Calculated properties

Task: estimate the r2SCAN result for a 2D form of tungsten vanadium sulfide WVS4 (+1.6% biaxial strain in its plane).
Answer: density of states within about 0.2 eV of the Fermi energy 0.420 states/eV per atom, strain energy Es 7.605 meV per atom and mean normal membrane stress (tension positive) 2.483 N/m

Q: What does PBEsol give for a sheet of WTe2 (+3% uniaxial strain in its plane, at right angles to a shortest lattice vector)?
A: The density of states within about 0.2 eV of the Fermi energy is 0.231 states/eV per atom, the strain energy Es is 10.29 meV per atom and the σ2D (uniaxial, tensile positive) is 2.840 N/m.

Task: estimate the rSCAN result for ordered W0.5Mo0.5N (P-3m1) (+1% biaxial strain in the (0001) plane, other dimensions held).
Answer: density of states within about 0.2 eV of the Fermi energy 0.430 states/eV per atom and mean Fermi speed 7.462 10⁵ m/s

Q: What does PBEsol give for the Cu-Al compound CuAl4 (Ccce) (at 2.5 GPa)?
A: The density of states within about 0.2 eV of the Fermi energy is 0.324 states/eV per atom.

Task: estimate the r2SCAN result for In3AlN2Sb2 (Cmm2).
Answer: density of states within about 0.2 eV of the Fermi energy 0.247 states/eV per atom

Task: estimate the PBE+D3(BJ) result for TaMoAs2I2 (Cm) (+1% uniaxial strain along [010]) (remark: doubtful).
Answer: density of states within about 0.2 eV of the Fermi energy 0.382 states/eV per atom

Q: What does PBE give for ZrTiN2 (P4/mmm)?
A: The density of states within about 0.2 eV of the Fermi energy is 0.416 states/eV per atom, the mean Fermi speed is 7.255 10⁵ m/s, the Voigt–Reuss–Hill shear modulus is 164.9 GPa, the Hill Young's modulus EH is 407.8 GPa, the elastic stiffness constant C11 is 466.5 GPa and the elastic stiffness constant C12 is 183.3 GPa.

Task: estimate the LDA result for the niobium platinum sulfide NbPtS4 (P2/m).
Answer: density of states within about 0.2 eV of the Fermi energy 0.589 states/eV per atom

Task: estimate the optB88-vdW result for hcp lithium (-1% uniaxial strain along [11-20]).
Answer: density of states within about 0.2 eV of the Fermi energy 0.486 states/eV per atom, mean Fermi speed 7.666 10⁵ m/s, strain energy Es 0.003 meV per atom and uniaxial normal stress (compression negative) -0.124 GPa

Task: estimate the r2SCAN result for Nb2CN (P4/mmm).
Answer: density of states within about 0.2 eV of the Fermi energy 0.428 states/eV per atom and mean Fermi speed 8.201 10⁵ m/s

Task: estimate the AM05+U result for MgCu2VO4 (P-6m2) (-1.5% biaxial strain in the (0001) plane, other dimensions held) (remark: doubtful).
Answer: density of states within about 0.2 eV of the Fermi energy 0.105 states/eV per atom

Task: estimate the PBEsol result for HfNb2CN2 (Imm2).
Answer: density of states within about 0.2 eV of the Fermi energy 0.309 states/eV per atom

Q: What does LDA give for Fe4SeTe3 (P4mm) (-3% uniaxial strain along [100])?
A: The density of states within about 0.2 eV of the Fermi energy is 0.658 states/eV per atom, the spin polarization P close to the Fermi level is 20.22 % and the largest atomic spin magnetic moment is 2.312 Bohr magnetons.

Q: What does LDA give for GeSc2Se2Te2 (R-3m) (at 1 GPa)?
A: The density of states within about 0.2 eV of the Fermi energy is 0.834 states/eV per atom.

Q: What does PBE give for ordered BaHf0.5Zr0.5Te3 (P-3m1)?
A: The density of states within about 0.2 eV of the Fermi energy is 0.362 states/eV per atom.

Q: What does PBEsol give for ordered FeS0.25Te0.75 (Pmm2) (-1% biaxial strain in the (100) plane)?
A: The density of states within about 0.2 eV of the Fermi energy is 0.720 states/eV per atom, the spin polarization P close to the Fermi level is -16.74 %, the largest atomic spin magnetic moment is 1.978 Bohr magnetons, the strain energy Es is 0.756 meV per atom and the mean in-plane normal stress in the tension-positive convention is -0.537 GPa.